ordered Ca0.5Sr0.5O2 (I422), uniaxially strained by -1.5% along [001]
functional: DFT-PBEsol
remark: without LO-TO splitting
top optical phonon: 880 cm-1

ordered CoGe0.4Si0.6 (P4/mmm), biaxially strained by +1% in the (001) plane
functional: DFT-PBE
volume: 11.6 Å³/atom